First-principles data

BiPoBr in #156 was studied in r²SCAN+rVV10, where its conduction-band effective mass parallel to the ab plane equals 0.12 m0 and its electron effective mass along c equals 0.33 m0.
Li3Ba2NbN4 in C2/c was studied in r²SCAN shifted to the HSE06 gap, where its static index of refraction (electronic only) equals 2.35, its high-frequency dielectric constant equals 5.50, its refractive index at a wavelength of 589 nm equals 2.47, its static electronic birefringence equals 0.048, its optical birefringence at 589 nm equals 0.058 and its Abbe no. equals 14.